Simulation summary

When the Ta(i) defect in m-hafnium oxide (charge +2, spin 1/2, about C1 symmetry, nucleus: Ta with 7 O at 2.07 to 2.39 Å and 2 Hf at 2.54 to 2.76 Å, part of the defect and with the most spin) is calculated with HSE06 hybrid DFT (remark: transition-metal guests' couplings missed their lab check; the orbital term is left out, and may be large; the isotropic part lacks core polarization; in a test radical the isotropic part was over 25% off the all-electron value), the ¹⁸¹Ta anisotropic hyperfine parameter b (A∥ = a + 2b) is 64.9 MHz. We ran one-shot HSE06 on r2SCAN+rVV10 orbitals and geometries on a freestanding (10-10)-oriented film of wurtzite AlN (P63mc, 6 cation layers thick) (p(3×2) cell, clean slab) (remark: not checked against measurements; the k-mesh can miss a band edge) and found that its electron affinity from the bulk CBM, averaged over both surfaces is 1.23 eV. We ran scalar-relativistic ωB97M-V on a pair of neutral O and Tl atoms in vacuum (zero of energy at infinitely separated atoms, lowest electronic state obtained) (remark: not checked against measurements; lacks spin-orbit coupling, which matters here) and found that its two-body interaction energy at 1.4 Å separation is 6.939 eV, its two-body interaction energy at 1.5 Å separation is 2.422 eV, its two-body interaction energy at 1.6 Å separation is -0.247 eV and its two-body interaction energy at 1.8 Å separation is -2.567 eV. We ran r2SCAN ΔSCF on r2SCAN+rVV10 geometries on a C atom (bonded to 2 H and 2 C) of intact adsorbed EtCOOH on adsorbate-free W(110) (adsorbed at a surface density of 0.88 × 10¹⁴ per cm²) (remark: its lab check passed, but had no case like this) and found that its E_B(C 1s) (E_F = 0, calibrated to one experimental line) is 284.98 eV.